First-principles data

* Y3In5S12 (No. 11): r²SCAN shallow-donor binding energy in the hydrogenic effective-mass approximation 51.7 meV, effective Bohr radius of a hydrogenic donor 7.4 Å, static dielectric constant for point-charge screening 18.4
* Zn3BeSe4 (P-43m): r²SCAN shallow-donor binding energy in the hydrogenic effective-mass approximation 28.7 meV, effective Bohr radius of a hydrogenic donor 27.7 Å, static dielectric constant for point-charge screening 9.0
* MgZn2S3 (No. 36): r²SCAN shallow-donor binding energy in the hydrogenic effective-mass approximation 59.3 meV, effective Bohr radius of a hydrogenic donor 15.8 Å, static dielectric constant for point-charge screening 7.7
* ordered ZnSe0.75S0.25 (No. 121): r²SCAN shallow-donor binding energy in the hydrogenic effective-mass approximation 24.0 meV, effective Bohr radius of a hydrogenic donor 32.3 Å, static dielectric constant for point-charge screening 9.3
* YCuOSe (P4/nmm): PBEsol shallow-donor binding energy in the hydrogenic effective-mass approximation 10.0 meV, effective Bohr radius of a hydrogenic donor 37.6 Å, static dielectric constant for point-charge screening 19.2
* rutile GeO2 (No. 136): r²SCAN shallow-donor binding energy in the hydrogenic effective-mass approximation 26.7 meV, effective Bohr radius of a hydrogenic donor 21.0 Å, static dielectric constant for point-charge screening 12.8
* zinc-blende ZnS (No. 216): r²SCAN shallow-donor binding energy in the hydrogenic effective-mass approximation 39.8 meV, effective Bohr radius of a hydrogenic donor 21.1 Å, static dielectric constant for point-charge screening 8.5
* BaSrLuBiO6 (No. 7): r²SCAN shallow-donor binding energy in the hydrogenic effective-mass approximation 20.6 meV, effective Bohr radius of a hydrogenic donor 17.1 Å, static dielectric constant for point-charge screening 20.2
* MgHgSe2 (Pmn21): r2SCAN+rVV10 shallow-donor binding energy in the hydrogenic effective-mass approximation 11.6 meV, effective Bohr radius of a hydrogenic donor 49.5 Å, static dielectric constant for point-charge screening 12.6
* CaLu2O4 (No. 62): PBEsol shallow-donor binding energy in the hydrogenic effective-mass approximation 23.3 meV, effective Bohr radius of a hydrogenic donor 10.8 Å, static dielectric constant for point-charge screening 27.9
* Li4Sn3O8 (R-3m): r²SCAN shallow-donor binding energy in the hydrogenic effective-mass approximation 52.0 meV, effective Bohr radius of a hydrogenic donor 11.4 Å, static dielectric constant for point-charge screening 12.3
* AgCd2InS4 (No. 31): r²SCAN shallow-donor binding energy in the hydrogenic effective-mass approximation 26.9 meV, effective Bohr radius of a hydrogenic donor 29.5 Å, static dielectric constant for point-charge screening 9.1
* LaCuSe2 (No. 14): r²SCAN shallow-donor binding energy in the hydrogenic effective-mass approximation 20.5 meV, effective Bohr radius of a hydrogenic donor 18.1 Å, static dielectric constant for point-charge screening 19.1
* SrSnGeO5 (No. 15): r²SCAN shallow-donor binding energy in the hydrogenic effective-mass approximation 54.0 meV, effective Bohr radius of a hydrogenic donor 12.2 Å, static dielectric constant for point-charge screening 11.1
* NaLi2PS4 (No. 121): r²SCAN shallow-donor binding energy in the hydrogenic effective-mass approximation 160.3 meV, effective Bohr radius of a hydrogenic donor 5.6 Å, static dielectric constant for point-charge screening 8.6
* InAl2N3 (No. 186): r²SCAN shallow-donor binding energy in the hydrogenic effective-mass approximation 40.9 meV, effective Bohr radius of a hydrogenic donor 18.5 Å, static dielectric constant for point-charge screening 9.5
* AgHg2AlSe4 (No. 121): r²SCAN shallow-donor binding energy in the hydrogenic effective-mass approximation 2.5 meV, effective Bohr radius of a hydrogenic donor 155.9 Å, static dielectric constant for point-charge screening 18.6
* K2GeAs2 (No. 72): r²SCAN shallow-donor binding energy in the hydrogenic effective-mass approximation 204.6 meV, effective Bohr radius of a hydrogenic donor 3.8 Å, static dielectric constant for point-charge screening 10.1
* CdInF5 (No. 15): r²SCAN shallow-donor binding energy in the hydrogenic effective-mass approximation 183.2 meV, effective Bohr radius of a hydrogenic donor 5.7 Å, static dielectric constant for point-charge screening 8.3
* K3BiO4 (No. 2): r²SCAN shallow-donor binding energy in the hydrogenic effective-mass approximation 215.5 meV, effective Bohr radius of a hydrogenic donor 4.6 Å, static dielectric constant for point-charge screening 8.2
* MgZn4O5 (Cmc21): r²SCAN shallow-donor binding energy in the hydrogenic effective-mass approximation 57.7 meV, effective Bohr radius of a hydrogenic donor 15.1 Å, static dielectric constant for point-charge screening 8.2
* Cu2CdSiSe3S (Cm): r²SCAN shallow-donor binding energy in the hydrogenic effective-mass approximation 17.0 meV, effective Bohr radius of a hydrogenic donor 39.5 Å, static dielectric constant for point-charge screening 10.7
* MgP2 (No. 14): r²SCAN shallow-donor binding energy in the hydrogenic effective-mass approximation 87.6 meV, effective Bohr radius of a hydrogenic donor 9.8 Å, static dielectric constant for point-charge screening 8.4
* KBiO2 (No. 15): r²SCAN shallow-donor binding energy in the hydrogenic effective-mass approximation 112.1 meV, effective Bohr radius of a hydrogenic donor 6.2 Å, static dielectric constant for point-charge screening 10.6